Calculated properties

With HSE06 on r2SCAN+rVV10 geometries, we obtain for an unsupported (100) nanosheet comprising 8 cationic layers of orthorhombic Pca21-Hf0.5Zr0.5O2 (polar axis c, Hf and Zr in alternate planes, bare) (remark: not checked against measurements; the k-mesh can miss a band edge) an electron affinity (from the bulk band edge, polarization's positive face) of 2.88 eV and an electron affinity (from the bulk band edge, polarization's negative face) of 3.18 eV.

With HSE06 on r2SCAN+rVV10 geometries, we obtain for a t-HfO2 (001) slab in vacuum (P42/nmc, 7 cation layers) (indexed on a 3.6 × 3.6 × 5.2 Å cell, bare) (remark: not checked against measurements; the k-mesh can miss a band edge) an electron affinity (from the bulk band edge, mean of both faces) of 2.82 eV.

Calculations on a free-standing (010) film of 4 cation layers cut from polar orthorhombic (Pca21) ZrO2 (polar axis c, in-plane lattice relaxed, with areas as cut, bare) with one-shot HSE06 on r2SCAN+rVV10 orbitals and geometries (remark: not checked against measurements; the k-mesh can miss a band edge) yield an electron affinity (from the bulk band edge, mean of both faces) of 2.94 eV.